Q: What does HSEsol give for AlB₂N₂P in P3m1, No. 156 (-1% (0001) biaxial strain)?
A: The computed smallest direct gap is 2.430 eV.